| Compound | Symmetry | System | Functional | Remark | Site energy referenced to the most favourable position at the step [eV] |
|---|---|---|---|---|---|
| Ru | No. 194 | adsorbed H* on the (0001) facet, stepped (01-19), unreconstructed, step type: A (close-packed, square microfacet), step sequence: alternating A/B, avg. terrace width: 10.5 Å, H line density: 1 per 8.1 Å of step, H site: step, bonded neighbors: 2 Ru (step edge) + 2 Ru (step foot) | DFT (PBEsol) | not checked against measurements; on a coarse k-mesh; may be a saddle | 0.11 |
| Cu | No. 225 | adsorbed O* on the (111) facet, unreconstructed vicinal (332), close-packed B-type steps (triangular microfacet), terrace width 11.7 Å, one O per 7.6 Å of step length, O at a step site bound to 2 step-edge and 1 step-foot Cu | DFT (PBEsol) | not checked against measurements; on a coarse k-mesh; may be a saddle | 0.27 |
| Ni | No. 225 | adsorbed S* on the (111) facet, unreconstructed vicinal (332), close-packed B-type steps (triangular microfacet), terrace width 11.3 Å, one S per 7.3 Å of step length, S at a step site bound to 1 step-edge Ni | DFT (PBEsol) | not checked against measurements; on a coarse k-mesh; may be a saddle | 2.20 |